V_O near the a-HfO2/a-In3GaZn2O8 interface, 2.0 Å into the amorphous HfO2 from interface 1, total charge +1, reaction: H in the O vacancy → the vacancy + H on a nearby anion
functional: DFT (r2SCAN)
remark: one path at one site in one model; may include a change elsewhere in the stack; the products have a lower arrangement; not checked against measurements
activation energy for the reverse reaction, Ea,r: 0.33 eV
total-energy change from initial to final state: 1.54 eV

free pair of neutral selenium and gold atoms, lowest electronic state found, the interaction energy over the bare nuclei's repulsion
functional: scalar-relativistic r²SCAN
remark: not checked against measurements
screening function at an interatomic distance of 0.8 Å: 0.0119
screening function at an interatomic distance of 0.9 Å: 0.00822
screening function at an interatomic distance of 1 Å: 0.00566
screening function at an interatomic distance of 1.1 Å: 0.00385
screening function at an interatomic distance of 1.2 Å: 0.00260
screening function at an interatomic distance of 1.3 Å: 0.00174

dissociation of adsorbed AlClF2 into adsorbed AlF2 and Cl on the Al/Co-terminated CoAl(110) surface
functional: harmonic transition-state theory on r²SCAN+rVV10//rev-vdW-DF2
remark: the same calculation in rev-vdW-DF2 missed its lab check on barriers; the slab's lower magnetic state isn't used
log10 of the forward rate constant in s⁻¹ at 200 °C: 11.8
log10 of the forward rate constant in s⁻¹ at 300 °C: 12.0
log10 of the forward rate constant in s⁻¹ at 400 °C: 12.1
log10 of the reverse rate coefficient in s⁻¹ per surface site at 300 °C, for unit coverages of the reacting species: 9.8
log10 of the probability of reaction per surface impingement from the gas at 300 °C: 0.0

GaAs (F-43m), under a constant hydrostatic pressure of 8 GPa, in tension along [100], other stresses relaxed, stress and strain counted from the hydrostatic state
functional: DFT (r2SCAN)
lateral strain ε_lat parallel to [010] at 1% axial extension: -0.4 %
lateral strain ε_lat parallel to [010] at 2.5% axial extension: -0.9 %
lateral strain ε_lat parallel to [010] at 5% axial extension: -1.7 %
lateral strain ε_lat parallel to [010] at 7.5% axial extension: -2.4 %
lateral strain ε_lat parallel to [010] at 10% axial extension: -3.1 %
lateral strain ε_lat parallel to [010] at 12.5% axial extension: -3.7 %

the gas-phase dissociation SnH3(NH2) → SnH2(NH2) + H
functional: PBE0-D3(BJ)//ωB97X-D3(BJ)
remark: not checked against measurements
BDE(0 K): 2.95 eV

a 4-atom Cu cluster on bare Si0.5Ge0.5(100), with buckled dimers (p(2×2)), unreacted with the surface
functional: r²SCAN+rVV10
remark: this method missed its lab check; an atom lies within the surface
energy of the heaped or upright form less the flat-lying form: 0.26 eV

second transition state in the aqueous oxidation of the Si-Si bond of Si(SiH3)(OH)2-SiH3 (a cluster model of silicon) by HO2⁻, 3 further explicit waters, etchant at 1 mol/L, multistep oxidation; at this point: Si-O forms, Si-Si breaks, O-O breaks and 3 H transfers
functional: ωB97M-V/SMD//B3LYP-D4
WBI(Si–Si_leaving): 0.67
IAO atomic charge at the Si centre: 1.23 e
partial charge on the leaving silicon from intrinsic atomic orbital analysis: 0.21 e

wurtzite AlN with 16.7% Gd on the cation sublattice, (0001) film at -3% biaxial strain, one quasi-random Al40Gd8N48 cell, single domain
functional: DFT (r2SCAN)
remark: not checked against measurements
stiffness matrix element C11: 346 GPa
stiffness matrix element C12: 166 GPa
stiffness matrix element C13: 122 GPa
stiffness matrix element C33: 355 GPa
stiffness matrix element C44: 77 GPa

the aqueous equilibrium [MoO2F2(OH)]⁻ + H2O ⇌ [MoO3F2(H2O)]²⁻ + H⁺
functional: LC-ωPBE-D3(BJ)/SMD//B3LYP-D4 with no outer waters and a literature proton hydration energy
remark: the same calculation in ωB97M-V/SMD missed its lab check; the method's mean absolute error on like measurements is 4.1 log units
acid dissociation exponent at 25 °C: 14.6

AlN:Sc (37.5 cat%), layered hexagonal structure with the layers fixed flat, stress-free, one quasi-random Al30Sc18N48 cell
functional: r²SCAN+rVV10
remark: not checked against measurements
ΔE relative to wurtzite: 55.7 meV per formula unit

copper (Cu) (Fm-3m, cubic), Si_Cu-N_i pair, 108-site supercell, 4.04 Å apart, sharing 1 host neighbour, N beside 6 Cu
functional: DFT (r2SCAN)
remark: not checked against measurements; may not be converged with the k-mesh
pair binding energy (positive when binding is favorable): 0.006 eV

Ru(0001) surface with a 1/4 ML p(2×2) oxygen adlayer in hcp hollow sites, N atom (bonded to 2 H and C, and to Ru of the surface; donating an H bond to O) of intact adsorbed aniline, coverage 0.99 per nm²
functional: RPBE ΔSCF on r²SCAN+rVV10 geometries
remark: its lab check passed, but had no case like this
N 1s binding energy (referenced to the Fermi level, calibrated to one measured line): 399.96 eV